A freestanding sheet of orthorhombic CrI2 (4-layer slab) was studied in LDA (remark: doubtful), where its WF equals 4.25 eV.
An O substitutional on P in rock-salt InP (substitution level 1/16) was studied in r²SCAN (remark: doubtful: it includes the strain energy of another functional's geometry), where its substitution energy equals -2.46 eV.
tetragonal BSbO4 (I-4) was studied in r²SCAN, where its lattice constant a equals 4.755 Å and its length of lattice vector c equals 6.981 Å.
The (0001) surface of TiW4 (R-3m) (9.2 Å film) was studied in PBEsol, where its WF equals 4.26 eV.
Within PBE, rhombohedral NiPt (R-3m) is found to have a lattice constant a of 2.716 Å, a length of lattice vector c of 12.74 Å, a mass density of 15.53 g/cm^3, a mean nearest-neighbour distance of 2.639 Å and a closest atom–atom distance of 2.639 Å.
The (010) surface of In2AlGaP4 (Cm) (10.1 Å film) was studied in r²SCAN, where its mean nearest-neighbour distance equals 2.396 Å, its vertical distance between the film's topmost and bottommost nuclei equals 8.594 Å and its closest atom–atom distance equals 2.314 Å.
A Mg substitutional on Sc in rhombohedral ScZnAlO4 (R3m) (substitution level 1/4) was studied in LDA, where its lattice constant a equals 3.167 Å, its length of lattice vector c equals 25.15 Å, its mean distance between the dopant and its 6 nearest neighbours equals 2.101 Å and its per-atom volume change ΔV/V0 equals -0.890 %.
A Ge substitutional on Al (6-fold site) in monoclinic Ga2Al2SiO8 (Cm) (substitution level 1/4) was studied in PBEsol+D3(BJ) (remark: doubtful: it includes the strain energy of another functional's geometry), where its substitution energy equals 5.77 eV.
The (11-20) surface of trigonal Ga2NAs (P3m1) (film thickness 3.6 Å) was studied in RPBE (remark: doubtful: it includes the strain energy of another functional's geometry), where its γ_surf equals 0.01 J m-2.
Within PBE, the (010) surface of orthorhombic TaW (Cmmm) (film thickness 18.5 Å) is found to have an electronic DOS in a window of about ±0.2 eV centered on the Fermi energy of 0.836 states/eV per atom.
A Cl substitutional on Se (site 2 of 3) in monoclinic Sb4SSe3I4 (Pm) (substitution level 1/6) was studied in optB88-vdW, where its substitution energy equals 0.07 eV.
Within PBE, a neutral O vacancy (site 7 of 7) in La2Ti2SiO9 (C2/m) (28-atom cell) (remark: doubtful: the moment doesn't fit the electron count, so bands are partly filled on this k-mesh) is found to have a calculated largest eigenvalue gap in the neighborhood of the Fermi level of 2.701 eV and a calculated HOMO-LUMO energy gap ΔEHL of 0.000 eV.
The (11-20) surface of rhombohedral ordered Cd0.5Zn0.5Se0.5Te0.5 (R3m) (film thickness 8.6 Å) was studied in HSE06@PBE, where its calculated direct band gap equals 2.244 eV.
Within LDA, trigonal ordered W0.5Mo0.5S0.5Se1.5 (P3m1) is found to have a calculated largest eigenvalue gap in the neighborhood of the Fermi level of 0.680 eV and a calculated HOMO-LUMO energy gap ΔEHL of 0.680 eV.
Within PBEsol, neutral antisite Ni on the Fe sublattice in rhombohedral NiFe (R-3m) (supercell of 32 atoms) is found to have an average outward movement of the atoms coordinating the defect site of -0.005 Å and a greatest distance moved by any host atom of 0.010 Å.
monoclinic Ti3Al8 (C2/m) was studied in r²SCAN+rVV10, where its calculated E_gap equals 0.00 eV.
Within Stillinger-Weber (force field), ZnHg3Te4 (P-43m) is found to have a volume of 32.3 Å³/atom.
Within LDA, the (11-20) surface of trigonal TiSi3C4 (P3m1) (film thickness 7.8 Å) is found to have a calculated direct band gap of 0.762 eV.
The (11-20) surface of rhombohedral HfSiC2 (R3m) (film thickness 8.2 Å) was studied in r²SCAN, where its calculated direct band gap equals 1.087 eV.
Within LDA, rhombohedral MnBi2S2Te2 (R3m) is found to have a highest spin moment of any atom of 4.605 Bohr magnetons.
Within rev-vdW-DF2, a freestanding sheet of graphite (C) (P6_3/mmc) (4-layer slab) is found to have a mean nearest-neighbour distance of 1.424 Å, a vertical distance between the top and bottom atoms of 9.967 Å and an average interlayer distance d of 3.322 Å.
An As substitutional on S (7-fold site) in hexagonal K6ZnS4 (P6_3mc) (doped with 12.5% arsenic) was studied in HSE06, where its calculated largest eigenvalue gap in the neighborhood of the Fermi level equals 1.606 eV, its calculated HOMO-LUMO energy gap ΔEHL equals 0.000 eV, its total magnetic moment per cell equals 1 Bohr magnetons and its highest spin moment of any atom equals 0.358 Bohr magnetons.
Within PBEsol, orthorhombic Si2CGe (Pmn2_1) is found to have a lattice constant a of 3.380 Å, a unit-cell parameter b of 7.178 Å and a length of lattice vector c of 4.877 Å.
A freestanding sheet of orthorhombic VOBr (Pmmn) (1L) was studied in LDA, where its electronic DOS in a window of about ±0.2 eV centered on the Fermi energy equals 0.862 states/eV per atom, its spin polarization around the Fermi energy equals 100 % and its highest spin moment of any atom equals 1.923 Bohr magnetons.